Compound; Symmetry; Case; Theory; Remark; Result
TaTi₂SiC₄; P3m1; -1.6% uniaxial deformation along [0001]; GGA-PBEsol; -; mean atomic volume 12 Å^3/atom
AuSn; P6/mmm; keeping the CuSn lattice; HSE; without LO-TO splitting; maximum zone-center phonon frequency (no LO-TO splitting) 233 cm-1
Mg3GeTe4; I-42m; -; TM; -; enthalpy of formation -0.5 eV atom⁻¹
GaVO₄ (gallium orthovanadate); F4̄3m; -; r2SCANh; -; calculated bandgap energy 4.9 eV
Ge₃Si; P4̄m2; +3% uniaxial deformation along [001]; GGA-PBEsol; doubtful: the gap is so narrow that the bands may be crossed or inverted; calculated bandgap energy 0.0 eV
NaLi₂LaP₂; P3̄m1; -; r²SCAN; -; CBM effective mass 0.49 m₀
Heusler ZrPd2Al; Fm-3m; -; PET-OMat-S (machine-learned potential); -; mean atomic volume 17 Å^3/atom
Mg₄IrCu₃; P4/mmm; -; GGA-PBEsol; -; "lowest zone-centre optic mode frequency (negative when imaginary) 31.34 cm-1; phonon-induced electrical resistivity parallel to the basal plane at room temperature 8.789 μΩ-cm; phonon resistivity ρ_ph parallel to c at room temperature 12.22 μΩ-cm; electron-phonon interaction constant lambda 0.323; electronic mean free path at room temperature 11.72 nm"